[DFT-PBEsol] H-saturated Si(100)-2×1 (two H per dimer, one on each Si), band of the rock of CH2 bonded to C and Si (mixed with the rock of CH2 bonded to two C; one mode per cell) at the reacting site after the step Si-H* + Si(nPr)Cl3 → Si-Si(nPr)Cl2* + HCl, simulation cell of 1.2 nm² (remark: not checked against measurements; the product may have lower forms; rough, from few k-points): integrated IR absorption intensity per cell, summed over both in-plane polarisations = 9.6 km/mol
[DFT-PBEsol] Q³ α-cristobalite SiO2(101) surface (4.9 SiOH nm⁻²), band of the bend of OH bonded to Si (mixed with the Si-O stretch of OH bonded to Si; 2 modes per cell) at the reacting site before the step O-HfCl3* + NH3 → O-HfCl2(NH2)* + HCl (earlier: HfCl4 binds at O-H and loses Cl as HCl), simulation cell of 1.6 nm² (remark: not checked against measurements; rough, from few k-points): integrated IR absorption intensity per cell, summed over both in-plane polarisations = 220 km/mol
[rev-vdW-DF2] β-Si3N4(0001) with 6.0 NH2/nm² and 6.0 NH/nm², band of the scissor of NH2 bonded to Si (6 modes per cell) at the reacting site after the step N-MoF5* + NH3 → N-MoF4(NH2)* + HF (earlier: MoF6 binds at N-H and loses F as HF; one surface proton had also moved), simulation cell of 1.5 nm² (remark: not checked against measurements; the product may have lower forms): out-of-plane IR intensity per cell = 110 km/mol